Calculated properties

## one adsorbed indium atom at a step with a triangular microfacet (B type) on the (0001) surface of hafnium
PBEsol results
remark: the same calculation in r2SCAN+rVV10 missed its lab check on metal adatoms
adsorption energy at the step's foot, from the free atom (negative if bound): -3.766 eV

## single Pd adatom at a close-packed step of Ir(100)
RPBE results
remark: the same calculation in r2SCAN+rVV10 missed its lab check on metal adatoms
adsorption energy at the step's foot, from the free atom (negative if bound): -3.694 eV